Computed values

When orthorhombic Ni7Pd3Fe2 (space group Cmmm) is calculated with DFT-PBEsol, the mean distance from Pd to its 12 nearest neighbours is 2.572 Å.
We ran DFT-PBEsol on orthorhombic Ni9Mn3Pd2Fe (space group Imm2) and found that its mean distance from Pd to its 12 nearest neighbours is 2.565 Å.
We ran DFT-r2SCAN on Co6Pd3PtNi6 (space group Fmm2) and found that its mean distance from Pd to its 12 nearest neighbours is 2.566 Å.
We ran DFT-r2SCAN on VFe2Pd2Pt4 (space group Cm) (remark: doubtful) and found that its mean distance from Pd to its 12 nearest neighbours is 2.756 Å and its mean distance from Pt to its 12 nearest neighbours is 2.756 Å.
We ran DFT-r2SCAN on Mg4Pt2Ag5Pd (space group Cm) and found that its mean distance from Pd to its 12 nearest neighbours is 2.883 Å and its mean distance from Ag to its 12 nearest neighbours is 2.871 Å.
We ran DFT-r2SCAN on monoclinic Sn3Pd8 (space group C2/m) and found that its mean distance from Pd to its 12 nearest neighbours is 2.846 Å.
We ran DFT-r2SCAN on Ir4Ni2Pd3 (space group Immm) and found that its mean distance from Pd to its 12 nearest neighbours is 2.693 Å.
We ran DFT-r2SCAN on orthorhombic Al2Cu2Pt3Pd (space group Fmm2) and found that its mean distance from Pd to its 12 nearest neighbours is 2.701 Å.
When orthorhombic Ni5Pt2Pd (space group Cmmm) is calculated with DFT-PBEsol, the mean distance from Pd to its 12 nearest neighbours is 2.602 Å.
We ran DFT-PBEsol on monoclinic Pd5Co5Fe2 (space group C2/m) and found that its mean distance from Pd to its 12 nearest neighbours is 2.619 Å.